Computed values

The etch step (*O)SiF3 + ClF3(g) → *OClF2 + SiF4(g) (ClF3 breaking the last Si-O back bond; once the site has reacted with 2 HF) on a-SiO2 with 4.1 F atoms/nm² (Si site with initial Si-F bond lengths of 1.56, 1.57 and 1.57 Å and Si-O of 1.60 Å, cleavage of the 1.60 Å bond, 1.45 nm² surface cell) was studied in HSE06-D3(BJ)//r2SCAN+rVV10 with a CCSD(T) cluster correction (remark: r2SCAN+rVV10 missed its lab check on barriers; a lower path may exist; one patch of a glass that a learned potential made; one site of one small amorphous model; the surface is metastable, as it has a lower form), where its reaction barrier measured from the adsorbed initial state equals 1.41 eV, its transition-state energy minus the sum of the isolated reactant energies equals 1.06 eV and its reverse barrier from the adsorbed products equals 1.00 eV.